{"formula": "K2HgO2", "sg": "I4/mmm", "case": "neutral O vacancy, O-rich", "xc": "r²SCAN", "formation enthalpy [eV]": 2.42}
{"formula": "AgScSe2", "sg": "P2_12_12_1", "case": "neutral Se vacancy, Se-rich", "xc": "r2SCAN+rVV10", "formation enthalpy [eV]": 2.30}
{"formula": "Zr4NbC5", "sg": "R-3m", "case": "neutral C vacancy, C-rich", "xc": "r²SCAN", "formation enthalpy [eV]": 0.48}
{"formula": "Mg3Hg2Se5", "sg": "Imm2", "case": "neutral Se vacancy, Se-rich", "xc": "r2SCAN+rVV10", "formation enthalpy [eV]": 2.37}
{"formula": "NiAs2O6", "sg": "P-31m", "case": "neutral O vacancy, O-rich", "xc": "r²SCAN", "formation enthalpy [eV]": 3.86}
{"formula": "VBO4", "sg": "I-4", "case": "neutral O vacancy, O-rich", "xc": "r²SCAN", "formation enthalpy [eV]": 4.13}
{"formula": "YScSe2", "sg": "R3m", "case": "neutral Sc vacancy, Sc-rich", "xc": "r2SCAN+rVV10", "formation enthalpy [eV]": 1.12}
{"formula": "SrIrIn2", "sg": "Cmcm", "case": "neutral In vacancy, In-rich", "xc": "r²SCAN", "formation enthalpy [eV]": 2.09}
{"formula": "TiNb3O6", "sg": "R-3", "case": "neutral O vacancy, O-rich", "xc": "r2SCAN+U", "formation enthalpy [eV]": 6.02}
{"formula": "RuNbO4", "sg": "I41md", "case": "neutral O vacancy, O-rich", "xc": "r2SCAN+rVV10", "formation enthalpy [eV]": 4.51}
{"formula": "Rb2NiAs2", "sg": "Cmcm", "case": "neutral Ni vacancy, Ni-rich", "xc": "r²SCAN", "formation enthalpy [eV]": 0.86}
{"formula": "CuCd2GaSe4", "sg": "I-42m", "case": "neutral Se vacancy, Se-rich", "xc": "r2SCAN+rVV10", "formation enthalpy [eV]": 2.76}
{"formula": "Hf3TiO8", "sg": "P-1", "case": "neutral Ti vacancy, Ti-rich", "xc": "r²SCAN", "formation enthalpy [eV]": 13.56}
{"formula": "ullmannite-type BiIrS", "case": "neutral Ir vacancy, Ir-rich", "xc": "r²SCAN", "formation enthalpy [eV]": 2.16}
{"formula": "Pb3CdSe4", "sg": "R-3m", "case": "neutral Se vacancy, Se-rich", "xc": "r²SCAN", "formation enthalpy [eV]": 2.48}
{"formula": "CuCd2GaSe2S2", "sg": "Cm", "case": "neutral Cd vacancy, Cd-rich", "xc": "r2SCAN+rVV10", "formation enthalpy [eV]": 1.31}
{"formula": "PdV2O6", "sg": "C2/c", "case": "neutral O vacancy, O-rich", "xc": "r2SCAN+U", "formation enthalpy [eV]": 3.61}
{"formula": "cubic perovskite BaMoO3", "case": "neutral O vacancy, O-rich", "xc": "r²SCAN", "formation enthalpy [eV]": 5.76}
{"formula": "UNb2O7", "sg": "Cmcm", "case": "neutral O vacancy, O-rich", "xc": "r²SCAN", "formation enthalpy [eV]": 4.24}
{"formula": "Ba2Zr3S8", "sg": "C2/m", "case": "neutral S vacancy, S-rich", "xc": "r2SCAN+rVV10", "formation enthalpy [eV]": 2.83}
{"formula": "Cd5TeSe4", "sg": "I-4", "case": "neutral Cd vacancy, Cd-rich", "xc": "r2SCAN+rVV10", "formation enthalpy [eV]": 3.26}
{"formula": "Ca11Pt4In9", "sg": "Cmmm", "case": "neutral Ca vacancy, Ca-rich", "xc": "r²SCAN", "formation enthalpy [eV]": 1.81}
{"formula": "CdZn3S4", "sg": "P-43m", "case": "neutral S vacancy, S-rich", "xc": "r²SCAN", "formation enthalpy [eV]": 3.45}
{"formula": "ScTaGe", "sg": "P4/nmm", "case": "neutral Ta vacancy, Ta-rich", "xc": "r²SCAN", "formation enthalpy [eV]": 2.06}
{"formula": "MgFeGaO4", "sg": "Imma", "case": "neutral O vacancy, O-rich", "xc": "r2SCAN+U", "formation enthalpy [eV]": 5.09}
{"formula": "Ag2BiCuSe4", "sg": "I-42m", "case": "neutral Ag vacancy, Ag-rich", "xc": "r2SCAN+rVV10", "formation enthalpy [eV]": 0.74}
{"formula": "Cu3GaSe4", "sg": "I-42m", "case": "neutral Cu vacancy, Cu-rich", "xc": "r²SCAN", "formation enthalpy [eV]": 1.32}
{"formula": "CaLaNiFeO6", "sg": "Pc", "case": "neutral O vacancy, O-rich", "xc": "r²SCAN", "formation enthalpy [eV]": 2.12}
{"formula": "Ag2CdGeTe4", "sg": "I-4", "case": "neutral Cd vacancy, Cd-rich", "xc": "r2SCAN+rVV10", "formation enthalpy [eV]": 1.51}
{"formula": "Sr2Ti6O13", "sg": "C2/m", "case": "neutral O vacancy, O-rich", "xc": "r²SCAN", "formation enthalpy [eV]": 5.84}
{"formula": "Si2ON2", "sg": "Cmc21", "case": "neutral N vacancy, N-rich", "xc": "r2SCANh", "formation enthalpy [eV]": 6.04}
{"formula": "CaIr2O6", "sg": "P-31m", "case": "neutral O vacancy, O-rich", "xc": "r²SCAN", "formation enthalpy [eV]": 3.00}